First-principles data

We ran HSE06+D3(BJ) on O [No. 63] (starting from the P-1 structure) and found that its relative energy vs. the Cmcm polymorph is 0.00 meV atom⁻¹.